Calculated properties

MnCo2PdN (space group P4/mmm), transition: Curie by r²SCAN linear response, mean field → mean-field Curie temperature by linear response 1247 K
strontium gallium tantalate (space group R-3) by DFT-HSE06 → energy of formation -2.86 eV/atom